Calculated properties

* KNi3InS2 (R-3m): r²SCAN largest atomic magnetic moment 0.30 μB, magnetization 0.00 T, absolute spin polarisation at the Fermi level 29 %, energy change from FM to the most stable non-FM ordering 9 meV per magnetic atom
* BaNa4Sb2 (R-3m), element: Ba: PBEsol, harmonic lowest optical phonon frequency at Γ (PBEsol, negative if imaginary) 58 cm-1, highest zone-centre vibrational frequency in PBEsol neglecting LO–TO splitting 198 cm-1, min ω_ph(q) over cell-doubling q (PBEsol, < 0 if imaginary) -8 cm-1, largest imaginary phonon frequency from PBEsol (shown as negative, 0 if none) -15 cm-1, PBEsol highest phonon frequency ω_max 207 cm-1
* danburite (B2CaO8Si2): PBE0 net spin moment 0.00 μB per atom
* BaPtAl (P213): r²SCAN mean atomic volume 27.3 Å^3/atom
* AgKMgTe2 (P2/m): r2SCAN+rVV10 mean atomic volume 30.9 Å^3/atom
* BiSc (P6_3/mmc): GGA-PBEsol calculated density 7.97 g/cc, electronic DOS g(E_F) 0.23 per eV per atom
* HfN (P6_3/mmc): time-dependent LDA main peak position of the TDDFT energy-loss function 23.8 eV
* PbPo (Fm-3m), (210) surface: r2SCAN+rVV10 specific surface energy 0.39 J/m²
* GeMgNiZn (F-43m): r²SCAN enthalpy of formation 0.03 eV atom⁻¹
* Cl6Cs2NaSb double perovskite (Fm-3m): the Bethe-Salpeter equation (on r2SCAN's bands) BSE binding energy of the lowest singlet exciton 0.851 eV, splitting between the lowest singlet and the lowest bright exciton 0.000 meV, total oscillator strength of the lowest bright exciton 2.94 per nm³, oscillator strength of the first bright exciton along its strongest polarization direction 2.9 per nm³, energy of the lowest singlet exciton relative to the lowest triplet 1041.8 meV
* Mg2NSb (P6_3/mmc): r2SCAN+rVV10 calculated density 4.63 g/cc, energy above the convex hull of competing phases 29 meV atom⁻¹, crystal binding energy relative to isolated atoms 3.50 eV atom⁻¹, electronic DOS g(E_F) 0.10 per eV per atom
* LiMnS2 (P2_1/c): r²SCAN enthalpy of formation -1.16 eV atom⁻¹